Q: What does G0W0@r²SCAN (with r²SCAN's spin-orbit coupling added) give for LuOBr in P4/nmm?
A: The theoretical least direct gap by G0W0 with spin-orbit coupling is 6.42 eV and the theoretical excess of the least direct gap over the band gap by G0W0 with spin-orbit coupling is 0.05 eV.